First-principles data

LAK on r2SCAN geometries run on low-density a-InGaZnO4 (ρ = 5.53 g/cm³), In atom (bonded to 5 O; 3.87 Å from the defect) at an O vacancy (charge 0; the missing O was bonded to 3 In; nearest metals In at 1.8 Å, In at 2.3 Å, In at 2.3 Å, Ga at 3.6 Å and Zn at 3.6 Å) (remark: such values missed their lab check, which had only other elements; a learned potential made the glass) finished: C_Q (e²qQ/h) of ¹¹⁵In = -172 MHz